Calculations on the titanium niobium carbide TiNb₂C₂ (C2/c, no. 15) with r2SCAN yield a DOS within ~0.2 eV of E_F of 0.583 states/eV per atom.

Calculations on Ge₄C(110) (C2/m, no. 12) (3.6 Å film) with r2SCAN yield a DOS within ~0.2 eV of E_F of 0.199 states/eV per atom.

Calculations on intermetallic Zr₅Zn₄Ga (P4/mmm, no. 123) with HSE06 yield a DOS within ~0.2 eV of E_F of 0.471 states/eV per atom.

With r2SCAN, we obtain for a (100) slab of barium calcium copper oxide BaCaCuO₃ (C2/m, no. 12) (18.6 Å film) a DOS within ~0.2 eV of E_F of 0.113 states/eV per atom.